DFT results

SnGe(11-20) (P3m1, No. 156), H-capped slab of thickness 6.5 Å / PBEsol / valence band maximum below the vacuum level: 4.6 eV
Ge3SSeTe(11-20) (P3m1, No. 156), d_slab = 9.9 Å / PBE0@PBE / valence band maximum below the vacuum level: 5.2 eV